Simulation summary

InAu5F8 in #166 by PBEsol => density of states within about 0.4 eV of the Fermi level 0.689 states/eV per atom
ScTiPbN in P-6m2 by TM => density of states within about 0.4 eV of the Fermi level 0.559 states/eV per atom
AgZn2S4 in #227 by LDA => density of states within about 0.4 eV of the Fermi level 0.846 states/eV per atom
Ge5Te6 in #166, +1% isotropic strain within the (0001) plane by rev-vdW-DF2 => density of states within about 0.4 eV of the Fermi level 0.524 states/eV per atom, energy relative to the unstrained cell 1.197 meV/atom, mean in-plane stress, positive in tension 0.552 GPa